We ran r2SCAN+rVV10 on one NH3 molecule in OSG network (SiCOH) of composition Si30C10O55H30 with a third as many CH3 groups as silicon atoms (at the transition state in the bottleneck of one cell, centered 1.11 Å from the nearest atom of the unperturbed glass, shortest contact H···H 2.08 Å) (remark: the glass is a bond-switching model; a lower path may be missing; the top is approximate, as no saddle converged) and found that its highest harmonic frequency of the guest (host atoms fixed) is 3590 1/cm, its 2nd highest harmonic eigenfrequency of the guest with the glass immobilised is 3580 1/cm, its 3rd largest harmonic wavenumber of the guest species with the host immobilized is 3470 1/cm, its rigid-host harmonic frequency ω of guest mode 4 (in descending order of frequency) is 1650 1/cm, its rigid-host harmonic frequency ω of guest mode 5 (in descending order of frequency) is 1640 1/cm and its rigid-host harmonic frequency ω of guest mode 6 (in descending order of frequency) is 1090 1/cm.